First-principles data

[DFT (r2SCAN)] Tl2Ba2GeSe5 in Immm, orthorhombic: atomic volume = 32 Å3/atom
[DFT (r2SCAN)] Sr2RhSe3F in P2_1/c, monoclinic: atomic volume = 24 Å3/atom
[r2SCAN+rVV10] Cu5O4F in P1, triclinic: atomic volume = 11 Å3/atom
[DFT (r2SCAN)] HfTa2Sn3 in C2/m, monoclinic: atomic volume = 21 Å3/atom